{"formula": "(101)-oriented alpha-cristobalite SiO2 with 4.9 Q3 Si-OH surface sites per nm²", "case": "band of the bend of OH bonded to Hf and Si (one mode per cell) at the reacting site after the step Hf-O-H* + GaMe3 → Hf-O-GaMe2* + CH4 (earlier: HfCl4 binds at O-H and loses Cl as HCl, then H2O replaces the grafted group's Cl with OH, releasing HCl (three times)), 1.6 nm² supercell", "xc": "PBEsol", "remark": "not checked against measurements; the product may have lower forms; rough, from few k-points", "integrated IR absorption intensity per cell, summed over both in-plane polarisations [km/mol]": 300}